DFT results

Q: What does r2SCAN+rVV10//rev-vdW-DF2 give for a (100)-oriented Al1 Cu1 surface (No. 12) (outer planes as cut: Al/Al/Cu/AlCu at depths of 0.0/0.3/0.5/1.5 Å, axes: 12.1 × 4.1 × 6.9 Å) (remark: not checked against measurements)?
A: The surface energy σ (at mid-range chemical potentials) is 1.8 J/m2.

Q: What does PBEsol give for the point defect H<sub>i</sub> in diamond cubic Si (charge state +1) (remark: rough, as an atom is too loosely held to be harmonic; rough, as it relaxed to another structure than r2SCAN's; that move may be an artifact of one k-point; rough, as its distortion may be an artifact of one k-point)?
A: The stretching force constant between hydrogen and each of its 2 nearest silicon atoms is 6.6 eV/Å², the H–Si stretching force constant for the 3rd nearest Si atom is 0.8 eV/Å², the H–Si stretching force constant for the 4th nearest Si atom is 0.7 eV/Å² and the H–Si stretching force constant for the 5th nearest Si atom is 0.6 eV/Å².